DFT results

According to r2SCAN, Ga2AlAs3 [F222] has a density of states within about 0.4 eV of the Fermi level of 0.323 states/eV per atom.
At the r2SCAN level, a neutral Ti vacancy (next to 12 Co, 3 Nb and 1 Ti) in Ti3NbCo8 [Cm] (36-atom cell) shows a density of states within about 0.4 eV of the Fermi level of 1.319 states/eV per atom.
According to HSE06, neutral H_i in monoclinic Ag2SnSb [P21/m] (periodic cell with 32 atoms) has a density of states within about 0.4 eV of the Fermi level of 0.308 states/eV per atom.
According to LDA, neutral C_i in monoclinic Y6GaAs2Se3 [C2/m] (periodic cell with 36 atoms) has a density of states within about 0.4 eV of the Fermi level of 0.299 states/eV per atom.
At the HSE06 level, orthorhombic ordered Hf0.75Ti0.25Au [Fmm2] shows a density of states within about 0.4 eV of the Fermi level of 0.414 states/eV per atom, a spin polarisation near the Fermi level of 7.34 % and a largest spin moment on one atom of 1.469 μB.
According to r2SCAN, Zn_Co in tetragonal BaCo2Ge2 [I4/mmm] (x_Zn = 10%) has a density of states within about 0.4 eV of the Fermi level of 0.605 states/eV per atom.
According to mBEEF, O_N (site 5 of 8) in rhombohedral Hf3Zr2V3N8 [R3m] (x_O = 12.5%) has a density of states within about 0.4 eV of the Fermi level of 0.440 states/eV per atom, a spin polarisation near the Fermi level of 17.06 %, a net spin moment of the cell of 2.702 μB and a largest spin moment on one atom of 1.943 μB.
At the HSE06 level, Cu substituting for Ir in Sc3Ir3Ge2Si [P31m] (1 in 9) shows a density of states within about 0.4 eV of the Fermi level of 0.253 states/eV per atom.
According to MS-PBEl, a neutral Cl vacancy in Rb2AgBr3Cl [Amm2] (28-atom cell) has a density of states within about 0.4 eV of the Fermi level of 0.325 states/eV per atom.
According to PBEsol, neutral Bi_Pd (site 4 of 4) in tetragonal V2Pd9Bi [P4/mmm] (periodic cell with 24 atoms) has a density of states within about 0.4 eV of the Fermi level of 0.889 states/eV per atom, a spin polarisation near the Fermi level of 48.57 %, a net spin moment of the cell of 5.698 μB and a largest spin moment on one atom of 1.438 μB.
According to HSE06, ScTiNi [P-62m] has a density of states within about 0.4 eV of the Fermi level of 0.500 states/eV per atom.
At the HSE12 level, rhombohedral VMoMnFeAl [R3m] shows a density of states within about 0.4 eV of the Fermi level of 0.344 states/eV per atom.